| Crystal | System | Theory | Remark | Ta 4f7/2 relative binding energy (substrate line set to zero) [eV] |
|---|---|---|---|---|
| bare θ-TaN(0001), ending in Ta | surface Ta atom (bonded to 3 N, and to 2 C and O of the adsorbate; level with the adsorbate-free surface's top heavy atom; one of 2 alike) beside reacted hexafluoroacetylacetone (enol) (split into C5HF6O2 (on Ta) and H (on Ta)), coverage 1.12 per nm² | PBEsol ΔSCF on r²SCAN+rVV10 geometries | its lab check passed, but had no case like this; the surface is metastable, as it has a lower form; other products may be lower | -0.46 |